Computed values

PBE0-D3(BJ) gives the gas-phase reaction BMe2(NEt2) → BHMe2 + EtN=CHMe (remark: not checked against measurements) a reaction enthalpy at 298 K of 215.3 kJ/mol and a reaction entropy at 298 K and 1 bar of 193 J/(mol K).
HSE06 (relaxed in HSE06) gives an O vacancy in amorphous InGaZnO4 of low density (5.24 g/cm³) (168-atom sample no. 1) (remark: a learned potential made the glass; not checked against measurements; corrected for the glass's own relaxation) an activation energy for long-range migration out of the deepest trap site, charge +2 of 1.39 eV.
r2SCAN meta-GGA predicts that AlNi in Pm3̄m (in tension along [211], other stresses relaxed) has a lateral strain in the [011̄] direction at 1% elongation of -0.5 %, a lateral strain in the [011̄] direction at 2.5% elongation of -1.2 %, a lateral strain in the [011̄] direction at 5% elongation of -2.4 %, a lateral strain in the [011̄] direction at 7.5% elongation of -3.8 %, a lateral strain in the [011̄] direction at 10% elongation of -5.1 % and a lateral strain in the [011̄] direction at 12.5% elongation of -6.5 %.
ωB97X-D3(BJ) predicts that gaseous WS2⁺ (doublet, cation of: tungsten disulfide) has a W–S distance (center to ligand) of 2.057 Å and a S–W–S interatomic angle of 105 °.
r2SCAN meta-GGA gives V(C)-Hᵢ in 4H-CSi (4H polytype, charge +1, on the C site with 4 Si at 1.89 Å) (remark: such values missed their lab check) an initial-state ΔEB(C 1s) w.r.t. perfect crystal (avg. of 2 atoms at r = 2.8 Å from defect center, lower-valued of 2 site types at this r) of 0.39 eV, a mean C 1s BE shift vs. defect-free bulk in the initial-state approximation (2 atoms 2.8 Å from the defect centre, higher-valued of 2 groups at this distance) of 0.62 eV, an initial-state ΔEB(C 1s) w.r.t. perfect crystal (avg. of 2 atoms at r = 3.0 Å from defect center, lower-valued of 2 site types at this r) of 0.74 eV, a C 1s BE shift vs. defect-free bulk in the initial-state approximation (single atom 3.0 Å from the defect centre, higher-valued of 2 environments at this distance) of 0.81 eV, an initial-state ΔBE(C 1s) vs. defect-free crystal (single atom at r = 3.1 Å from defect center) of 0.82 eV and an initial-state ΔBE(C 1s) vs. defect-free crystal (single atom at r = 3.5 Å from defect center) of 0.43 eV.
RPBE-D3//r2SCAN+rVV10 predicts that HCOOH adsorbed at the bare (101) facet of anatase-phase TiO₂ (coverage 0.86 per nm², intact) has an adsorption energy, defined as E(adsorbate/surface) − E(surface) − E(free adsorbate) of -0.90 eV.
r2SCAN+rVV10//rev-vdW-DF2 gives the (111) surface of ScSi in Cmcm (outer planes as cut: Sc/Si/Si/Sc at depths of 0.0/0.1/1.9/2.0 Å, axes: 4.0 × 9.9 × 3.7 Å) (remark: not checked against measurements) a vacuum work function of 3.47 eV.
r2SCAN with semicore states gives an O atom (bonded to 2 In and 2 Zn at 2.04 to 2.15 Å) in amorphous In-Ga-Zn oxide (In:Ga:Zn = 2:1:1) (defect-free, quenched sample 4) (remark: such values missed their lab check; a learned potential made the glass; the sign means little, as η is near 1) a ¹⁷O C_Q of -3.68 MHz.
rev-vdW-DF2 predicts that *CCHCHCCCHO → *CCHCHCCCO + *H over Mo(111) (remark: not checked against measurements) has an energy of reaction with all species adsorbed separately of -0.27 eV.
transition-state theory on r2SCAN+rVV10 gives a Ti monomer on Ir(111) (remark: this method missed its lab check on barriers) a single-path hopping rate in the most favorable direction at 25 °C of 190000 s⁻¹, a single-path hopping rate in the most favorable direction at 100 °C of 5.6e+06 s⁻¹, a single-path hopping rate in the most favorable direction at 250 °C of 2.6e+08 s⁻¹ and a single-path hopping rate in the most favorable direction at 400 °C of 2.2e+09 s⁻¹.
rev-vdW-DF2 predicts that an ordered monolayer of the thiol C11H24OS (R-SH → RS* + H*, R = 11-hydroxyundecyl, H* on a surface anion) on bare (1̄11) surface of the monoclinic polymorph of HfO₂ (2.29 molecules per nm², 1 per cell) has a number of gauche defects in the tails of 0 per cell, an average number of bonds to the surface of 2 per molecule and an average S(molecule)–Hf(surface) bond distance of 2.73 Å.
ωB97M-V/SMD//B3LYP-D4 predicts that the Si(SiH₃)₃–Br + HF reaction in water (Si–Br cleavage, cluster model of Si following a halogen etch) (1 further explicit water, etchant at 1 mol/L, associative path) (remark: this method missed its lab check; no saddle was found, so a constrained structure stands in for it) has a ΔE_elec of the Si–Br bond-breaking transition state TS2 vs. separated reactants of 32.5 kJ/mol.
PBE0-D3(BJ)/SMD//B3LYP-D4 with 12 explicit outer waters predicts that the aqueous half-reaction [MoOF2(OH)2]⁻ + H2O + e⁻ ⇌ [MoF2(OH)4]²⁻ (remark: the method's mean absolute error on like measurements is 0.19 V) has a standard electrode potential relative to the standard hydrogen electrode (SHE) of -0.76 V.
harmonic transition-state theory on RPBE//rev-vdW-DF2 predicts that the reaction CH2C* → CH2* + C* on Pt(111) has a log10 of the forward rate coefficient in s⁻¹ at 200 °C of -8.6, a log10 of the forward rate coefficient in s⁻¹ at 300 °C of -4.8, a log10 of the forward rate coefficient in s⁻¹ at 400 °C of -2.1 and a log10(k_rev/s⁻¹) at 300 °C, per site at unit coverages of 1.0.
r2SCAN+rVV10 gives rock salt Zn0.67Mg0.33O with Sn on 2.08% of the cation sites and compensating vacancies on 2.08% of the cation sites (stress-free, one quasi-random Zn30Mg16SnO48 cell) an effective coordination number of O of 5.8 and a mean bond length at O sites of 2.115 Å.
ωB97M-V//ωB97X-D3(BJ) gives gas-phase bond cleavage in CBr₂I⁻ yielding CBrI + Br⁻ (remark: not checked against measurements) a dissociation energy at 0 K of 1.44 eV.